Calculated properties

compound	symmetry	method	volume per atom [Å³ per atom]
NiSn2	I4/mcm	HSE12s	18.6
Zr2CoSi2	Immm	HSE06	15.6
BaPdAlSi2	I4mm	SevenNet-l3i5 (machine-learned potential)	20.8
MgZn3SeTe2S	Pm	WC	25.2